At the r2SCAN level, Al2IrCo [P4/mmm] shows a volume dependence of the magnetic moment, ∂ln m/∂ln V of 2.87 and a bulk modulus (K) of 215 GPa.
At the r2SCAN level, Pt6RhMn [Fm-3m] shows a volume dependence of the magnetic moment, ∂ln m/∂ln V of 0.52 and a bulk modulus (K) of 250 GPa.
At the r2SCAN level, NiCoHf4As2 [Pm] shows a volume dependence of the magnetic moment, ∂ln m/∂ln V of 4.95 and a bulk modulus (K) of 155 GPa.
At the r²SCAN+U level, FeBa2SbO6 [Fm-3m] shows a volume dependence of the magnetic moment, ∂ln m/∂ln V of 0.00 and a bulk modulus (K) of 157 GPa.
According to r2SCAN, Al2InSc9 [P4/mmm] has a volume dependence of the magnetic moment, ∂ln m/∂ln V of 0.47 and a bulk modulus (K) of 65.5 GPa.
At the r2SCAN level, Pt9CrZr2 [P4/mmm] shows a volume dependence of the magnetic moment, ∂ln m/∂ln V of 0.51 and a bulk modulus (K) of 234 GPa.
At the r2SCAN level, Au2Y7Se2 [Imm2] shows a volume dependence of the magnetic moment, ∂ln m/∂ln V of -0.18 and a bulk modulus (K) of 66.2 GPa.
According to r2SCAN, Co2ZrSc [Fm-3m] has a volume dependence of the magnetic moment, ∂ln m/∂ln V of 1.66 and a bulk modulus (K) of 122 GPa.
According to r2SCAN, Al2Rh2NiCrTi2 [P-4m2] has a volume dependence of the magnetic moment, ∂ln m/∂ln V of 2.36 and a bulk modulus (K) of 173 GPa.
According to r2SCAN, Ni2Ca3 [Cmmm] has a volume dependence of the magnetic moment, ∂ln m/∂ln V of 6.24 and a bulk modulus (K) of 33.0 GPa.
At the r2SCAN level, InTiHf2 [P4/mmm] shows a volume dependence of the magnetic moment, ∂ln m/∂ln V of 4.73 and a bulk modulus (K) of 97.5 GPa.
At the r2SCAN level, MnAu4Zn5 [P4/mmm] shows a volume dependence of the magnetic moment, ∂ln m/∂ln V of 0.50 and a bulk modulus (K) of 123 GPa.
At the r2SCAN level, Pr3Tl [Pm-3m] (remark: 4f moments left out) shows a volume dependence of the magnetic moment, ∂ln m/∂ln V of 5.83 and a bulk modulus (K) of 39.9 GPa.
According to r2SCAN, Ga5CuCo4 [P4/mmm] has a volume dependence of the magnetic moment, ∂ln m/∂ln V of 2.28 and a bulk modulus (K) of 168 GPa.
According to r2SCAN, ErCoGe [Pnma] (remark: 4f moments left out) has a volume dependence of the magnetic moment, ∂ln m/∂ln V of 2.70 and a bulk modulus (K) of 100 GPa.
According to r2SCAN, Pd2OF3 [Pm] has a volume dependence of the magnetic moment, ∂ln m/∂ln V of 0.18 and a bulk modulus (K) of 90.5 GPa.
According to r2SCAN, IrLaSr2O6 [R-3] has a volume dependence of the magnetic moment, ∂ln m/∂ln V of 0.04 and a bulk modulus (K) of 128 GPa.
According to r2SCAN, L12 Pt3Fe has a volume dependence of the magnetic moment, ∂ln m/∂ln V of 0.31 and a bulk modulus (K) of 250 GPa.
At the r2SCAN level, Ga6Fe6Dy [Immm] (remark: 4f moments left out) shows a volume dependence of the magnetic moment, ∂ln m/∂ln V of 1.14 and a bulk modulus (K) of 123 GPa.
At the r2SCAN level, CoMn4Ta5 [P4/mmm] shows a volume dependence of the magnetic moment, ∂ln m/∂ln V of 0.77 and a bulk modulus (K) of 246 GPa.
At the r2SCAN level, Fe3Cr2Ge2 [R3m] shows a volume dependence of the magnetic moment, ∂ln m/∂ln V of 0.83 and a bulk modulus (K) of 112 GPa.
According to r2SCAN, InNi5Ca [R-3m] has a volume dependence of the magnetic moment, ∂ln m/∂ln V of 2.13 and a bulk modulus (K) of 128 GPa.
At the r2SCAN level, TiAuGa [P63/mmc] shows a volume dependence of the magnetic moment, ∂ln m/∂ln V of 2.77 and a bulk modulus (K) of 128 GPa.
According to r²SCAN+U+rVV10, Fe3(PO4)2·8H2O [C2/m] has a volume dependence of the magnetic moment, ∂ln m/∂ln V of 0.01 and a bulk modulus (K) of 46.3 GPa.